Computed values

crystal & space group & case & functional & result & experiment \\
\hline
cuprite (cuprous oxide) & - & under uniaxial strain of -1% in the [110] direction & DFT-PBEsol & density 6.199 g/cm³; mean distance to the nearest neighbour 1.840 Å; shortest distance from O to its first shell of neighbours 1.839 Å; longest distance from O to its first shell of neighbours 1.840 Å; mean transverse strain 0.485 % & unstrained Cu2O (cubic, Pn-3m): density 6.04 g/cm³ \\
zinc arsenide (Zn₃As₂) & Ia-3 & (001) in-plane biaxial strain of -1% & DFT-PBE & density 5.470 g/cm³; mean distance to the nearest neighbour 2.478 Å; shortest distance from As to its first shell of neighbours 2.467 Å; longest distance from As to its first shell of neighbours 2.571 Å; strain normal to the (001) plane 1.056 % & unstrained Zn3As2 (phase not stated): density 5.578 g/cm³ (300 K, pycnometry) \\
ScSbSeTe₂ & P2₁/m & - & PBE+D3(BJ) & density 5.816 g/cm³; mean distance to the nearest neighbour 2.769 Å; lattice constant a 7.298 Å; lattice constant b 4.021 Å; lattice constant c 10.11 Å; β of the conventional cell 105.3 ° & - \\
CaSrZr2O6 & P4/mmm & - & DFT-PBEsol & density 4.865 g/cm³; mean distance to the nearest neighbour 2.223 Å; lattice constant a 5.809 Å; lattice constant c 4.107 Å; mean distance from the Zr site to its 6 nearest neighbours 2.054 Å & - \\
Cr₂OTeI₂ & Pmm2 & - & r2SCAN+rVV10 & density 5.438 g/cm³; mean distance to the nearest neighbour 2.478 Å; lattice constant a 3.515 Å; lattice constant b 5.189 Å; lattice constant c 8.394 Å; mean distance from the Te site to its 4 nearest neighbours 2.674 Å & - \\
In₄AlBP₆ & P3m1 & - & DFT-PBEsol & density 4.258 g/cm³; mean distance to the nearest neighbour 2.368 Å; lattice constant a 3.945 Å; lattice constant c 19.76 Å; mean distance from the P site to its first shell of neighbours 2.484 Å & - \\
TiSiC₂ & P3m1 & - & DFT-PBEsol & density 3.583 g/cm³; mean distance to the nearest neighbour 1.929 Å; lattice constant a 3.190 Å; lattice constant c 21.03 Å; mean distance from the Ti site to its 4 nearest neighbours 2.002 Å & - \\
V₃Al₂N & P4₁32 & (001) in-plane biaxial strain of +3% & DFT (r2SCAN) & density 4.917 g/cm³; mean distance to the nearest neighbour 2.207 Å; shortest distance from Al to its first shell of neighbours 2.473 Å; longest distance from Al to its first shell of neighbours 2.901 Å; strain normal to the (001) plane -1.893 % & - \\
titanium disulfide (TiS₂) & P-3m1 & - & PBE+D3(BJ) & density 3.457 g/cm³; mean distance to the nearest neighbour 2.410 Å; lattice constant a 3.360 Å; lattice constant c 5.501 Å; mean distance from the S site to its 3 nearest neighbours 2.410 Å & density 3.22 g/cm³ (hexagonal), a = 3.4, c = 5.69 Å (CdI2 type) \\
ordered Hg₀.₂₅Mg₀.₇₅S₀.₅Se₀.₅ & P3m1 & - & DFT-PBEsol & density 4.109 g/cm³; mean distance to the nearest neighbour 2.498 Å; lattice constant a 4.147 Å; lattice constant c 13.45 Å; mean distance from the Mg site to its 4 nearest neighbours 2.521 Å & - \\
ordered GeS₀.₅Se₀.₅ & P4/mmm & - & rev-vdW-DF2 & density 5.019 g/cm³; mean distance to the nearest neighbour 2.768 Å; lattice constant a 3.914 Å; lattice constant c 5.535 Å; shortest distance from Ge to another atom 2.768 Å & - \\
ZrTaWSi₆ & P2 & - & DFT (r2SCAN) & density 7.851 g/cm³; mean distance to the nearest neighbour 2.559 Å; lattice constant a 4.781 Å; lattice constant b 6.588 Å; lattice constant c 4.807 Å; β of the conventional cell 119.3 ° & - \\
KNbCl6 & I-4m2 & - & PBE+D3(BJ) & density 2.424 g/cm³; mean distance to the nearest neighbour 2.504 Å; lattice constant a 6.945 Å; lattice constant c 9.790 Å; shortest distance from Nb to another atom 2.366 Å & - \\
Na2SrTa2Te7 & I4/mmm & - & DFT-PBEsol & density 5.627 g/cm³; mean distance to the nearest neighbour 2.865 Å; lattice constant a 5.444 Å; lattice constant c 27.66 Å; mean distance from the Na site to its 6 nearest neighbours 3.330 Å & - \\
antimony sulfoiodide (SbSI) & P2₁/m & - & PBE+D3(BJ) & density 4.909 g/cm³; mean distance to the nearest neighbour 2.723 Å; lattice constant a 9.298 Å; lattice constant b 4.050 Å; lattice constant c 10.09 Å; β of the conventional cell 90.69 ° & SbSI (Pnma): density 5.33 g/cm³ (308 K, X-ray) \\
CuAl & R-3m & - & DFT-PBE & density 5.361 g/cm³; mean distance to the nearest neighbour 2.566 Å; lattice constant a 2.789 Å; lattice constant c 24.97 Å; mean distance from the Cu site to its 12 nearest neighbours 2.679 Å & CuAl (body-centered orthorhombic): density 5.13 g/cm³ \\
lithium niobite (LiNbO₂) & P-3m1 & - & DFT-PBE & density 4.965 g/cm³; mean distance to the nearest neighbour 2.052 Å; lattice constant a 2.947 Å; lattice constant c 23.44 Å & - \\
Ga₄NSb₃ & P-43m & - & DFT-PBEsol & density 5.873 g/cm³; mean distance to the nearest neighbour 2.277 Å; lattice constant a 5.709 Å; mean distance from the N site to its 4 nearest neighbours 2.061 Å & - \\
ordered In₀.₂₅Ga₀.₂₅Al₀.₅P & Pm & - & DFT-PBE & density 3.398 g/cm³; mean distance to the nearest neighbour 2.399 Å; lattice constant a 6.516 Å; lattice constant b 3.960 Å; lattice constant c 6.862 Å; β of the conventional cell 90.09 ° & - \\
ordered CdS₀.₂Se₀.₈ & Immm & - & DFT (r2SCAN) & density 6.701 g/cm³; mean distance to the nearest neighbour 2.800 Å; lattice constant a 3.992 Å; lattice constant b 5.653 Å; lattice constant c 19.98 Å; mean distance from the Cd site to its 6 nearest neighbours 2.826 Å & - \\
Rb₅CuSe₃ & P-62m & - & DFT-PBE & density 3.244 g/cm³; mean distance to the nearest neighbour 3.003 Å; lattice constant a 9.105 Å; lattice constant c 5.189 Å; mean distance from the Cu site to its 3 nearest neighbours 2.447 Å & - \\
RuPdNi₂Ge₄ & Pm & - & DFT (LDA) & density 9.207 g/cm³; mean distance to the nearest neighbour 2.368 Å; lattice constant a 5.548 Å; lattice constant b 3.220 Å; lattice constant c 6.213 Å; β of the conventional cell 90.64 ° & - \\
GaSb₃As₄ & R3m & - & DFT-PBE & density 4.324 g/cm³; mean distance to the nearest neighbour 2.637 Å; lattice constant a 3.943 Å; lattice constant c 62.86 Å; mean distance from the Sb site to its 4 nearest neighbours 3.023 Å & - \\
wurtzite aluminum nitride & P6₃mc & - & DFT-PBE & density 3.201 g/cm³; mean distance to the nearest neighbour 1.902 Å; lattice constant a 3.129 Å; lattice constant c 5.016 Å; shortest distance from Al to another atom 1.902 Å & density 3.3 g/cm³ (ceramic, 99% purity), a = 3.11, c = 4.97 Å (wurtzite) \\